{"compound": "Au3LaSn", "space_group": "Cmcm, no. 63", "method": "r2SCAN meta-GGA", "ε2 at 3 eV excluding the intraband (Drude) term": 8.9, "ε2 at 5 eV excluding the intraband (Drude) term": 6.7}
{"compound": "K7S6U", "space_group": "R3, no. 146", "method": "HSE06 hybrid DFT", "theoretical smallest direct gap [eV]": 2.61}